compound & space group & functional & result \\
\hline
Li$_{2}$NbSbO$_{6}$ & #2 & r2SCAN meta-GGA & density ρ 4.65 g/cm^3; cohesion energy 5.21 eV/atom \\
CsBeH$_{3}$ & #71 & G0W0 with spin-orbit coupling & calculated VBM–CBM gap 7.30 eV \\
Li$_{2}$HgCd & #225 & isotropic Eliashberg theory in PBEsol & superconducting T$_{c}$ within the isotropic approximation to Eliashberg theory 0.8 K \\
LuCuCd$_{2}$Se$_{4}$ & #156 & r2SCAN+rVV10 & formation energy from the elements -1.01 eV/atom \\
NaPbF3 & P63 & r2SCAN, of the electrons alone, at long wavelengths & refractive index 1.611; refractive index anisotropy (Δn) 0.001 \\
Li$_{2}$SrMgSb$_{2}$ & #156 & r2SCAN meta-GGA & density ρ 4.03 g/cm^3; energy above the convex hull of competing phases 4 meV per atom; cohesion energy 2.88 eV/atom \\
monoclinic ZnCs2GeS4 & C2, No. 5 & HSE06 hybrid DFT & calculated VBM–CBM gap 4.06 eV \\
LiSbSi$_{2}$O$_{6}$ & #60 & r2SCAN meta-GGA & formation energy from the elements -2.51 eV/atom \\